DFT results

Compound & Symmetry & System & Method & Net spin moment of the cell [μB] & Largest spin moment on one atom [μB] \\
\hline
Sc2ZnGeO6 & R3 & F substituting for O (4-fold site), 16.7% F & DFT-r2SCAN & 0.991 & 0.136 \\